Calculated properties

1. pair of bare Ru(0001) and, as its reference, amorphous TiO2 with 4.1 OH/nm², initial uptake of tricarbonyl(trimethylenemethane)ruthenium with no inhibitor, partial pressure of the precursor: 10 Pa: transition-state theory on r²SCAN+rVV10 (no better than guessing on published processes) (remark: this method missed its lab check on sticking probabilities; first steps on ideal surfaces, not a film's selectivity; one patch of a glass that a learned potential made; the limits are for a further step that takes 1 s or no time; this approach missed its lab check on selectivity; uptake on Ru(0001) may be too high) lower limit of log10 of the uptake-rate ratio Ru(0001)/TiO2 at 350 °C 7.7, log10(uptake rate on Ru(0001) / uptake rate on TiO2) at 350 °C, upper limit 9.6